{"formula": "Pd3Te", "sg": "I-4", "xc": "MACE-MPA-0 (machine-learned potential)", "bulk modulus [GPa]": 122}
{"formula": "C1 N1 Ti3 Zn1", "sg": "P-3m1", "case": "neutral Zn on the Ti site (next to 3 N), 48-atom cell, from the pure elements", "xc": "DFT (PBEsol)", "defect formation enthalpy ΔHf [eV]": 2.40}